Simulation summary

In4SnC2S in No. 187 / DFT (PBEsol) / volume: 18.0 Å³/atom
Mg3WN4 in C2/m, +1% biaxial strain in the (001) plane / DFT (PBEsol) / volume: 12.1 Å³/atom
LaMnGe in Pmmn, spins parallel / DFT (r2SCAN) (remark: doubtful: it relaxed to a cell whose proportions differ from the given one's by over 8%) / volume: 23.1 Å³/atom
Pt3CuNiAl3 in I4mm, +2% biaxial strain in the (100) plane / EAM (force field) / volume: 14.6 Å³/atom